{"formula": "OH-terminated amorphous HfO₂ (6.7 OH nm⁻²)", "case": "reaction [C6H5O3P]H* + HfCl4 → [C6H5O3P]HfCl3* + HCl at a full inhibitor layer of phenylphosphonic acid (bound by PhPO3H2 + OH* → PC6H5O3* + H* + H2O; 3.3 per nm²), less one molecule per cell,, A = 1.19 nm² per cell", "xc": "r2SCAN+rVV10", "remark": "one patch of a glass that a learned potential made", "Bader partial charge on the reacting H atom in the transition-state structure [e]": 0.47, "Bader partial charge on the reacting O atom in the transition-state structure [e]": -1.50, "Bader partial charge on the reacting Hf atom in the transition-state structure [e]": 2.57, "Bader partial charge on the reacting Cl atom in the transition-state structure [e]": -0.52}
{"formula": "clean (110) surface of tungsten", "case": "reaction [C3H2N2]H* + Hf(NMe2)4 → [C3H2N2]Hf(NMe2)3* + HNMe2 (Hf(NMe2)4 = tetrakis(dimethylamido)hafnium) at a full inhibitor layer of imidazole (bound by imidazole → C3H3N2* + ½ H2; 6.1 per nm²), less one molecule per cell,, A = 1.48 nm² per cell", "xc": "r2SCAN+rVV10", "Bader partial charge on the reacting H atom in the transition-state structure [e]": 0.47, "Bader partial charge on the reacting Hf atom in the transition-state structure [e]": 2.43}
{"formula": "bare NiSi(010), in the setting Pnma, whose b is the shortest axis", "case": "reaction [C6H5N]H* + Hf(NMe2)4 → [C6H5N]Hf(NMe2)3* + HNMe2 (Hf(NMe2)4 = tetrakis(dimethylamido)hafnium) at a full inhibitor layer of aniline (bound by aniline → C6H6N* + H*; 2.7 per nm²), 1.13 nm² cell", "xc": "r2SCAN+rVV10", "remark": "an unconfirmed saddle; other bonds change too; the slab has a lower form", "Bader partial charge on the reacting H atom in the transition-state structure [e]": 0.49, "Bader partial charge on the reacting Hf atom in the transition-state structure [e]": 2.46}
{"formula": "wz-CoO(0001) with 5.7 bridging OH nm⁻², as a model of the native oxide on cobalt", "case": "reaction C4H12NOSi* + H* → C4H13NOSi at a full inhibitor layer of bis(dimethylamino)dimethylsilane (bound by SiMe2(NMe2)2 + H* → SiC4H12N* + C2H7N; 2.8 per nm²), A = 1.40 nm² per cell", "xc": "r2SCAN+rVV10", "remark": "the saddle may be that of another motion", "Bader partial charge on the reacting H atom in the transition-state structure [e]": 0.57}